First-principles data

r²SCAN predicts that monoclinic Na<sub>2</sub>SnF<sub>4</sub> (No. 15) has an electron mass (at 11° from the normal to the bc plane) of 0.57 m_e, an electron mass (along b) of 1.6 m_e and an electron mass (at 11° from c) of 1.6 m_e.

r2SCAN+rVV10 gives trigonal KCdScCl<sub>6</sub> (No. 163) an electron mass (in the ab plane) of 2.8 m_e.